- the gas-phase dissociation PMe → P + CH3: B2GP-PLYP-D3(BJ)//ωB97X-D3(BJ) (remark: not checked against measurements) dissociation energy at 0 K 2.65 eV
- single Ti-for-Ru substitution 2.1 Å under the mixed Al–Ru termination of RuAl(110): BEEF-vdW on rescaled rev-vdW-DF2 geometries (remark: the same calculation in rev-vdW-DF2 missed its lab check on pure metals) Ti_Ru defect formation energy with chemical potentials from solid Ti and solid Ru -0.88 eV, energy of segregation from the corresponding site 4.2 Å deep to this site (negative if favorable) -0.87 eV
- gas-phase reaction Sn(dmamp)2 + NH3 → Sn(NH2)(dmamp) + Hdmamp, dmamp: 1-dimethylamino-2-methyl-2-propoxo: PBE0-D3(BJ) magnitude of the imaginary vibrational frequency at the first-order saddle point 666 1/cm, transition-state N-H bond length (bond being broken) 1.378 angstrom, transition-state Sn-O bond length (bond being broken) 2.356 angstrom, forming O-H bond length in the transition state 1.127 angstrom, forming Sn-N bond length in the transition state 2.246 angstrom
- an extra H atom in amorphous Ta2N, in one cell, at the most stable site, with nearby atoms Ta 1.98, Ta 2.00, Ta 2.00 Å away: DFT-r2SCAN (remark: a learned potential made the glass) H Bader charge -0.56 e, partial atomic volume Ω_H (rough estimate) 0.8 Å^3, maximum host-atom displacement (Ta atom) 0.08 angstrom
- gaseous InCl3(NHMe2), name: trichloro(dimethylamine)indium: r2SCAN-D4//ωB97X-D3(BJ) (remark: not checked against measurements) vertical ionization energy 10.05 eV, adiabatic ionization potential (cation consists of loosely bound fragments) 8.95 eV, adiabatic electron affinity (EA_a) 1.49 eV, anion VDE 2.64 eV
- a-Al2O3 slab with 7.2 surface OH per nm², reaction Ru(PhEt)(Et-chd) → Ru(PhEt)* + Et-chd (Ru(PhEt)(Et-chd) = (1-ethyl-1,4-cyclohexadiene)(ethylbenzene)ruthenium), A = 1.11 nm², P = 10 Pa: transition-state theory on optB88-vdW//r2SCAN+rVV10 (remark: r2SCAN+rVV10 missed its lab check on sticking probabilities; a lower path may exist; an upper limit; from a constrained structure, not a true saddle; one patch of a glass that a learned potential made; the slab has a lower form; with estimated vibrations) activation energy of the reaction from the adsorbed state, from the local Arrhenius slope at 250 °C 2.45 eV, log10 k_fwd (k_fwd in s⁻¹, adsorbed reactant) at 250 °C -11.3, log10 of the reaction probability at 250 °C -18.8
- Ta_6/c-TaN(100) (clean surface, distorted cubic substrate), most stable structure located, not reacted with the substrate: DFT-PBEsol (remark: the same calculation in r2SCAN+rVV10 missed its lab check; rests on an intact structure that is metastable against reacting with the surface; a soft, vacancy-free slab, unlike the real crystal) −E_form per atom of the adsorbed cluster, relative to isolated adatoms (positive = stable) 1.92 eV, single-atom removal energy, referenced to an isolated adatom on the surface 2.88 eV, E_f/atom, referenced to the bulk metal 1.27 eV, E_bind per atom, free-atom reference (positive = stable) 7.66 eV, E_frag (4 + 2 atoms, fragments adsorbed) 2.43 eV, E_frag (3 + 3 atoms, fragments adsorbed) 3.68 eV
- Cl* on Si-terminated IrSi(011) (lattice axes b < a < c): r2SCAN+rVV10//rev-vdW-DF2 (remark: the same calculation in rev-vdW-DF2 missed its lab check) ΔE_ads (negative for stable adsorption) -3.80 eV, ΔE_f [HCl(g)/H2(g) reference] -1.53 eV
- bare monoclinic HfO2(-111), reaction Hf(CF3COO)* + CF3COOH(g) → Hf(CF3COO)2* + H* (on O) at a top Hf atom (originally bonded to 6 O), 1.31 nm² cell: rev-vdW-DF2//r2SCAN+rVV10 (remark: not checked against measurements; a state may be metastable) ΔE_uptake of the ligand -1.68 eV
- 180° domain boundary on (11-20) in wurtzite Al0.500Sc0.250Ga0.250N, armchair 180° wall, one random site decoration, 240 sites: r2SCAN+rVV10 unit-cell parameter a in the single-domain state 3.230 angstrom, single-domain lattice constant c 5.094 angstrom
- the gas-phase dissociative electron attachment e⁻ + NiClBr → NiBr + Cl⁻: PBE0-D3(BJ)//ωB97X-D3(BJ) (remark: not checked against measurements) thermochemical threshold at 0 K 0.29 eV
- β-Ga2O3 (C2/m) with Br on 2.78% of the O sites (1.6×10²¹ cm⁻³), periodic array of neutral dopants, site beside 3 Ga (1 of them tetrahedral), at the undoped r2SCAN lattice, no spin-orbit coupling: HSE06 on r2SCAN geometries (remark: not checked against measurements; forms that distort the whole host were lower) valence-band shift ΔE_v relative to the undoped crystal, aligned at the host cores 0.163 eV, VBM spectral weight 63 %, percentage contribution of bromine to the valence band maximum (VBM) 19 %, conduction-band shift ΔE_c relative to the undoped crystal, aligned at the host cores -0.162 eV, spectral weight retained by the conduction band edge 96 %, Br character of the CBM 1.2 %
- zinc-blende gallium arsenide, O–vacancy complex (O_As–v_Ga), charge -1, spin 1/2, about Cs symmetry, nucleus: As with 4 Ga at 2.45 to 2.47 Å, 4.16 Å from the atom with the most spin, mean of 2 alike, the higher in isotropic coupling's size of 2 such: DD-PBE0 on HSE06 geometries spin density integrated over the atom's Voronoi cell 0.026 electrons
- nickel monosilicide (NiSi) [Pnma, orthorhombic], boron trapped by the silicon vacancy, 6 Ni and 2 Si around the boron atom: PBEsol on rescaled r2SCAN geometries (remark: not checked against measurements) ZPE-uncorrected E_bind(B_i–vacancy) with attraction taken as positive 2.54 eV, trapping energy of interstitial boron at the vacancy (positive if trapping is favourable, including r2SCAN zero-point energy) 2.57 eV
- AlCl3F* -> AlCl3* + F* on γ-TiAl(110) with Al termination: harmonic transition-state theory on RPBE//rev-vdW-DF2 log₁₀ of the forward rate constant k_f (s⁻¹) at 200 °C 10.7, log₁₀ of the forward rate constant k_f (s⁻¹) at 300 °C 11.1, log₁₀ of the forward rate constant k_f (s⁻¹) at 400 °C 11.4, 300 °C reverse rate constant per site at unit coverages, log10(k/s⁻¹) 10.2
- CH3C(CH)OH adsorbed on the Ir(211) surface: rev-vdW-DF2 Bader net charge Q_ads -0.04 e, work-function difference between the surface with and without the adsorbate, one adsorbate per 1.09 nm² -0.61 eV, top harmonic vibrational frequency of the adsorbed species 3252 1/cm
- amorphous InGaZnO4, O atom (neighbours Ga at 1.93 Å (which has 5 O), Zn at 2.15 Å (4 O), In at 2.23 Å (6 O), In at 2.23 Å (4 O); 2.47 Å from the defect) at an O vacancy (charge +2; the missing O was bonded to 1 In, 1 Ga and 1 Zn; nearest metals Ga at 2.1 Å, Zn at 2.1 Å, In at 2.5 Å, Ga at 3.0 Å and Zn at 3.4 Å): DFT-r2SCAN (remark: such values missed their lab check; a learned potential made the glass) ¹⁷O QCC (C_Q) 2.99 MHz, EFG tensor asymmetry 0.41
- Y+Nb co-substituted HfO2 with the tetragonal P42/nmc structure (cation-site fractions: 12.5% Y, 12.5% Nb), σ = 0, single SQS configuration, Hf24Y4Nb4O64: DFT (LDA) (remark: not checked against measurements) shortest pseudocubic lattice parameter 5.037 angstrom, pseudocubic lattice parameter b_pc, with a_pc ≤ b_pc ≤ c_pc 5.053 angstrom, maximum pseudocubic lattice parameter 5.102 angstrom
- gas-phase dissociative electron attachment e⁻ + GaBr3(OMe2) → GaBr2(OMe2) + Br⁻: r2SCAN-D4//ωB97X-D3(BJ) (remark: not checked against measurements) thermochemical threshold at 0 K 0.39 eV
- product complex of the gas-phase abstraction Ru(dmpd)2 + OH → Ru(CH3C(CH2)CHC(CH2)CH2)(dmpd) + H2O, doublet; dmpd: 2,4-dimethylpentadienyl: ωB97M-V//ωB97X-D3(BJ) (remark: not checked against measurements) 298 K enthalpy referenced to the isolated reactants -114.0 kJ/mol
- beta-silicon nitride, substitutional Ir on the Si site, most favourable atomic arrangement for each defect charge: DD-r2SCAN (remark: not checked against measurements) charge-state transition level (1+/0) referenced to the VBM 2.07 eV, shift per unit pressure of the (+1/0) defect level measured from the valence band edge, E_T − E_V 3 meV/GPa, pressure coefficient of the depth of the (+1/0) charge transition level below the conduction band edge 11 meV/GPa
- short-circuited W(110)/Hf0.5Zr0.5O2(100)/W(110) capacitor with a tetragonal (P42/nmc) film, 8 cation planes thick, ordered alloy, clamped to the polar phase's lattice, pseudocubic indices, fourfold axis in the plane along the polar phase's long axis, bcc W strained to fit the film, abrupt single-domain model, at the wider of its two interfaces: r2SCAN+rVV10 (remark: not checked against measurements) N_contacts/A for Hf(film)–W(electrode) 15.1 per nm², closest Hf(film)···W(electrode) contact 2.96 angstrom, mean contact distance between the film's hafnium and the electrode's tungsten atoms 3.42 angstrom
- amorphous mixed oxide of indium, gallium and zinc in the atomic proportions 2:2:1, Ga atom (with a share of the trapped electrons; neighbours O at 1.85, 1.87 and 1.91 Å; nearest metal In at 2.69 Å; 5.87 Å from the defect) at interstitial H (charge -1; as a hydroxyl; nearest metals Zn at 2.5 Å, In at 2.6 Å, In at 2.6 Å, Zn at 2.9 Å and Ga at 3.0 Å): DFT-r2SCAN (remark: not checked against measurements; a learned potential made the glass; metals trap two of the electrons, and in HSE06 such forms are almost never as stable as charge +1; includes a lasting rearrangement of the glass; without the cell's charged background, about 0.2 eV higher per unit of positive charge; with the core hole its sign may differ) ΔE_B(Ga 1s, initial state) with respect to the pristine-film Ga average -0.24 eV, ΔE_B(Ga 1s, initial state) with respect to the same site in the defect-free cell -0.19 eV
- OH-terminated α-cristobalite SiO2(101) with 4.9 single Si-OH groups per nm², band of the antisymmetric deformation of CH3 bonded to C (2 modes per cell) at the reacting site after the step O-H* + Ru(EtCp)(dmpd) → O-Ru(EtCp)* + Hdmpd (dmpd = 2,4-dimethylpentadienyl), A_cell = 1.6 nm²: DFT-PBEsol (remark: such values missed their lab check in r2SCAN+rVV10; the product may have lower forms) harmonic freq. (intensity-weighted avg.) 1425 1/cm